DFT results

orthorhombic KNaTaNbO6 (#47) by LDA (VWN) (remark: doubtful: it includes the strain energy of another functional's geometry) => energy of mixing ΔE_mix (reference states: K2TaNbO6 and Na2TaNbO6, both in space group P4/mmm) 0.679 meV atom⁻¹